- c-In2O3, Os(In) defect, charge +3, spin 1, on the In site with 6 O at a mean 2.19 Å, about C2 symmetry, nucleus: In with 6 O at 2.08 to 2.43 Å, 3.43 Å from the atom with the most spin, mean of 2 alike: hybrid DFT (HSE06) (remark: the sign means little, as η is near 1) NQCC of ¹¹⁵In -64.1 MHz, η 0.92